r²SCAN run on Mg2CuZn2 (space group Pmmn) finished: ρλ along the worst axis = 14.5 ×10⁻¹⁶ Ω m²
r²SCAN run on Zr4BTe4 (space group C2/m) finished: ρλ along the worst axis = 251 ×10⁻¹⁶ Ω m²
r2SCAN+rVV10 run on Bi3Se3S (space group P21/m, no. 11) finished: ρλ along the worst axis = 82.5 ×10⁻¹⁶ Ω m²
r²SCAN run on Nb4InB2As (space group P-6m2) finished: ρλ along the worst axis = 53.8 ×10⁻¹⁶ Ω m²
r2SCAN+rVV10 run on La2SbO (space group P4/nmm, no. 129) finished: ρλ along the worst axis = 105 ×10⁻¹⁶ Ω m²
r2SCAN+rVV10 run on CaY4Sb5 (space group Immm) finished: ρλ along the worst axis = 63.2 ×10⁻¹⁶ Ω m²
r²SCAN run on In2Ga9Al (space group P4/mmm, no. 123) finished: ρλ along the worst axis = 16.4 ×10⁻¹⁶ Ω m²
r2SCAN+U run on double perovskite Ca2NiOsO6 finished: ρλ along the worst axis = 237 ×10⁻¹⁶ Ω m², current spin polarization = 100 %
r²SCAN run on Sc4Mg3Bi (space group C2/m, no. 12) finished: ρλ along the worst axis = 29.6 ×10⁻¹⁶ Ω m²
r²SCAN run on PtAg6 (space group R-3m) finished: ρλ along the worst axis = 13.6 ×10⁻¹⁶ Ω m²
r²SCAN run on Pd6AgSn (space group P4/mmm) finished: ρλ along the worst axis = 10.9 ×10⁻¹⁶ Ω m²
r2SCAN+U run on Cu6CoF12 (space group P-1, no. 2) finished: ρλ along the worst axis = 146 ×10⁻¹⁶ Ω m², current spin polarization = -100 %
r²SCAN run on Ni6B2P (space group Immm, no. 71) finished: ρλ along the worst axis = 16.4 ×10⁻¹⁶ Ω m²
r²SCAN run on La6Ni2Cu (space group Immm, no. 71) finished: ρλ along the worst axis = 33.5 ×10⁻¹⁶ Ω m²
r²SCAN run on Ba5Ag2Zn5 (space group C2/m, no. 12) finished: ρλ along the worst axis = 31.7 ×10⁻¹⁶ Ω m²
r2SCAN+rVV10 run on Sn6As5 (space group C2/m, no. 12) finished: ρλ along the worst axis = 22.9 ×10⁻¹⁶ Ω m²